First-principles data

ZnO, (Li_Zn + S_O) complex, charge 0, spin 1/2, about Cs symmetry, nucleus: Li with 3 O at 1.87 to 1.88 Å and 1 S at 2.43 Å, part of the defect, 2.43 Å from the atom with the most spin | DFT-HSE06 (remark: this charge is never the stable one) | smallest-magnitude principal component of the ⁷Li HFC tensor: -0.55 MHz | intermediate-magnitude principal value of the ⁷Li hyperfine tensor: -6.70 MHz | largest-magnitude principal value of the ⁷Li hyperfine tensor: -6.82 MHz